Calculated properties

We ran rev-vdW-DF2 on Cl2 Pt2 Te1 in Imm2, no. 44 and found that its theoretical E_g is 0.72 eV.